First-principles data

[GGA-PBEsol] (11-20)-oriented Ga2In3P3As2 surface (space group R3m), 8.2 Å thin film: E_vac − E_VBM = 5.13 eV
[GGA-PBE] AlVO4 (aluminum vanadate) (space group I-4m2), (100) surface plane, 5.5 Å thin film: average nearest-neighbor distance ⟨d_NN⟩ = 1.775 Å, film thickness measured between the outermost atomic centers = 5.423 Å, min. internuclear distance = 1.593 Å
[MS2] NaCuO2 (sodium cuprate(III)) (space group Cmcm): calculated maximum gap around the Fermi energy = 1.033 eV, calculated energy separation between the highest filled and lowest empty states = 1.033 eV
[SCAN] nevskite (bismuth monoselenide), neutral antisite bismuth on the selenium sublattice (site 3 of 3), 36-atom supercell, Bi-rich conditions (remark: doubtful: it includes the strain energy of another functional's geometry): formation energy = 0.43 eV
[PBE+D3(BJ)] ReHf3S8 (space group P-6m2), indium atom occupying a hafnium lattice site (site 1 of 2), 1 of 9 replaced: cell parameter a = 3.432 Å, unit cell dimension c = 23.81 Å, ⟨d⟩ from the doped site to its 6 NNs = 2.636 Å, ΔV_atom/V_atom = -0.278 %
[GGA-PBE] Ti3SnO8 (space group P3m1): calculated E_g = 3.60 eV
[GGA-PBEsol] (11-20)-oriented AlGa2InSb4 surface (space group P3m1), 11.0 Å thin film: average nearest-neighbor distance ⟨d_NN⟩ = 2.662 Å, film thickness measured between the outermost atomic centers = 9.730 Å, min. internuclear distance = 2.603 Å
[mBJ] Sn3HfSi2Ge2O16 (space group Pmm2): effective mass of electrons = 0.32 m_e